According to LAK on r²SCAN geometries, a Ga atom (bonded to 4 O; 3.97 Å from the defect) at interstitial H (charge -1; as a hydroxyl; nearest metals Ga at 2.4 Å, Ga at 2.5 Å, In at 2.6 Å, Ga at 2.7 Å and In at 2.9 Å) in amorphous phase of In-Ga-Zn-O with 1:4:1 cation stoichiometry (remark: such values missed their lab check; a learned potential made the glass; metals trap two of the electrons, and in HSE06 such forms are almost never as stable as charge +1; includes a lasting rearrangement of the glass) has a C_Q (e²qQ/h) of ⁷¹Ga of 16.1 MHz. At the LAK on r²SCAN geometries level, a Ga atom (bonded to 4 O; 2.35 Å from the defect) at interstitial H (charge -1; as H on metal; nearest metals In at 1.8 Å, Ga at 2.4 Å, In at 2.6 Å, In at 3.2 Å and Zn at 3.4 Å) in amorphous phase of In-Ga-Zn-O with 2:1:1 cation stoichiometry (remark: such values missed their lab check; a learned potential made the glass; usually not the lowest form at this charge; includes a lasting rearrangement of the glass) shows a C_Q (e²qQ/h) of ⁷¹Ga of -14.2 MHz. At the HSE06 on r²SCAN geometries level, a Ga atom (bonded to 4 O at 1.80 to 1.88 Å) in amorphous Ga2O3 (defect-free, quenched sample 3) (remark: such values missed their lab check; a learned potential made the glass) shows a C_Q (e²qQ/h) of ⁷¹Ga of -19.7 MHz. At the r²SCAN with semicore states level, a Ga atom (bonded to 4 O at 1.82 to 1.95 Å) in InGaZnO₄ (amorphous, low density, 5.24 g/cm³) (undefected host, quenched structure no. 3) (remark: such values missed their lab check; a learned potential made the glass; the sign means little, as η is near 1) shows a C_Q (e²qQ/h) of ⁷¹Ga of -19.8 MHz. According to r²SCAN with semicore states, a Ga atom (bonded to 4 O at 1.82 to 1.93 Å) in amorphous phase of In-Ga-Zn-O with 1:3:2 cation stoichiometry (undefected host, quenched structure no. 5) (remark: such values missed their lab check; a learned potential made the glass) has a C_Q (e²qQ/h) of ⁷¹Ga of -22.1 MHz. According to LAK on r²SCAN geometries, a Ga atom (bonded to 4 O; to 5 O without the defect; 2.53 Å from the defect) at an O vacancy (charge 0; the missing O was bonded to 2 In and 2 Ga; nearest metals In at 2.0 Å, In at 2.0 Å, Ga at 2.1 Å, Ga at 2.5 Å and Ga at 3.1 Å) in amorphous In-Ga mixed oxide with a molar In-to-Ga ratio of 1:5 (remark: such values missed their lab check; a learned potential made the glass) has a C_Q (e²qQ/h) of ⁷¹Ga of 25.0 MHz. At the LAK on r²SCAN geometries level, a Ga atom (bonded to 4 O; 3.19 Å from the defect) at an O vacancy holding one H (charge +1; as H on metal; the missing O was bonded to 2 In and 1 Zn; nearest metals In at 1.9 Å, Zn at 2.3 Å, In at 2.6 Å, Ga at 2.9 Å and Ga at 3.3 Å) in amorphous phase of In-Ga-Zn-O with 3:2:1 cation stoichiometry (remark: such values missed their lab check; a learned potential made the glass; includes a lasting rearrangement of the glass; the sign means little, as η is near 1) shows a C_Q (e²qQ/h) of ⁷¹Ga of -9.7 MHz. At the HSE06 on r²SCAN geometries level, a Ga atom (bonded to 5 O at 1.87 to 2.02 Å) in amorphous phase of In-Ga-Zn-O with 1:2:1 cation stoichiometry (undefected host, quenched structure no. 4) (remark: such values missed their lab check; a learned potential made the glass) shows a C_Q (e²qQ/h) of ⁷¹Ga of 12.3 MHz.